First-principles data

According to r2SCAN, N on As's site next to Se on As's site in zinc-blende GaAs (F-43m) (charge +1) has a net atomic charge from Bader analysis for one Ga atom 4.4 Å from the center of the defect of 0.71 e, a net atomic charge from Bader analysis for one Ga atom 5.1 Å from the center of the defect of 0.67 e and a mean Bader charge on 4 As atoms at 5.2 Å from the defect centre of -0.67 e.

According to r2SCAN, Cl at the O position neighboring Mg at the Ga position in β-gallium sesquioxide (charge 0, on the Ga site with 6 O at 1.94 to 2.07 Å and the O site with 3 Ga at 1.84 to 1.94 Å, atom: Ga with 3 O at 1.80 to 1.82 Å and 1 Cl at 2.24 Å, 2.2 Å from the defect) has a ground-state Bader charge of Ga of 1.86 e and a defect-induced change in the Bader charge on gallium of -0.05 e.